r²SCAN predicts that a neutral O-site vacancy in stillwellite-type LaSiBO5 (P3_1) (site 3a at 0.55 0.4 0.67, O-rich) has a ΔEf of 5.91 eV.